DFT results

1. tantalum niobium vanadium germanide TaNbVGe2 (space group Pmc2_1, #26): MS0 (remark: doubtful: it includes the strain energy of another functional's geometry) alloy formation enthalpy from the P4/mbm parent compounds TaNb2Ge2 and TaV2Ge2 11.77 meV atom⁻¹